Calculations on the band of the antisymmetric Hf-Cl stretch of Cl bonded to Hf (one mode per cell) at the reacting site after the step Hf-O-H* + HfCl4 → Hf-O-HfCl3* + HCl (earlier: HfCl4 binds at O-H and loses Cl as HCl, then H2O replaces the grafted group's Cl with OH, releasing HCl (three times)) on α-cristobalite SiO2(101) surface with 4.9 single silanol groups per nm² (cell area 1.6 nm²) with r2SCAN+rVV10 (remark: the product may have lower forms) yield a mean internuclear distance r of the bonds taking part in the stretch of 2.402 angstrom and a longitudinal interatomic force constant (Cartesian IFC) of the bond of 9.9 eV/Å².